With r²SCAN, we obtain for monoclinic lithium uranium selenide (Li2USe3) (space group C2/m, #12) (remark: doubtful: it includes the strain energy of another functional's geometry) an energy of formation of -1.49 eV/atom.
Calculations on cubic Pd-Cu-Ag compound PdCu4Ag (space group F-43m, #216) with PBEsol yield an energy of formation of 0.01 eV/atom.
Calculations on MgAl2SnO6 (space group R3) with HSE06 yield an energy of formation of -2.65 eV/atom.
Calculations on monoclinic YAsO4 (space group P2_1/c, #14) with rSCAN yield an energy of formation of -2.45 eV/atom.
With PBEsol, we obtain for PbSnHgSe3 (space group P21/m) an energy of formation of -0.32 eV/atom.
Calculations on monoclinic BaSbSe2F (space group P2_1/c, #14) with SevenNet-l3i5+D3(BJ) (machine-learned potential) yield an energy of formation of -1.76 eV/atom.
With rev-vdW-DF2, we obtain for C26H12F6N2S4 (space group P-1) (remark: doubtful: it includes the strain energy of another functional's geometry) an energy of formation of -0.22 eV/atom.
With LDA, we obtain for rhombohedral barium lithium arsenide (BaLi4As2) (space group R-3m, #166) (remark: doubtful: it includes the strain energy of another functional's geometry) an energy of formation of -0.94 eV/atom.
Calculations on trigonal HfTa3Si2C6 (space group P3m1, #156) with r²SCAN yield an energy of formation of -0.13 eV/atom.
Calculations on orthorhombic manganese iridium silicide (Mn3IrSi) (space group P2_12_12_1, #19) with PBE yield an energy of formation of -0.29 eV/atom.
With r²SCAN-L, we obtain for BGa2Sb3As6 (space group P3m1) (remark: doubtful: it includes the strain energy of another functional's geometry) an energy of formation of 0.07 eV/atom.
Calculations on monoclinic Sr2Mg2ZnAu3In4 (space group Cm, #8) with r²SCAN yield an energy of formation of -0.52 eV/atom.
Calculations on cubic V-Ru-Ga compound VRu2Ga (space group Pm-3m, #221) with BLYP (remark: doubtful: it includes the strain energy of another functional's geometry) yield an energy of formation of -0.31 eV/atom.
With PBEsol, we obtain for Ba2LaAu (space group Pmmn) an energy of formation of -0.23 eV/atom.
With optB88-vdW, we obtain for VTi2NbO8 (space group Cmm2) (remark: doubtful: it includes the strain energy of another functional's geometry) an energy of formation of -3.10 eV/atom.
With r²SCAN+SOC, we obtain for orthorhombic Rh-In-Cu compound RhInCu2 (space group Pmm2, #25) an energy of formation of -0.02 eV/atom.
Calculations on monoclinic La6BiSbSe6 (space group Cm, #8) with optPBE-vdW (remark: doubtful: it includes the strain energy of another functional's geometry) yield an energy of formation of -1.74 eV/atom.
Calculations on rhombohedral Lu-Hf-Zn-Al compound Lu3HfZn2Al6 (space group R3m, #160) with r²SCAN yield an energy of formation of -0.49 eV/atom.
Calculations on orthorhombic niobium silicide (NbSi) (space group Cmmm, #65) with LDA (remark: doubtful: it includes the strain energy of another functional's geometry) yield an energy of formation of -0.37 eV/atom.
With PBEsol, we obtain for VMnGa (space group I4mm) an energy of formation of -0.26 eV/atom.
With PBEsol, we obtain for tetragonal nickel germanide (NiGe2) (space group I4/mmm, #139) an energy of formation of 0.09 eV/atom.
With optB86b-vdW, we obtain for Cu2SrGeS4 (space group I-42m) (remark: doubtful: it includes the strain energy of another functional's geometry) an energy of formation of -0.88 eV/atom.
Calculations on orthorhombic gold tin arsenide (Au5SnAs2) (space group Immm, #71) with r²SCAN+rVV10 yield an energy of formation of 0.14 eV/atom.
Calculations on rhombohedral barium gold silicide (BaAu2Si) (space group R3m, #160) with vdW-DF2 (remark: doubtful: it includes the strain energy of another functional's geometry) yield an energy of formation of -0.31 eV/atom.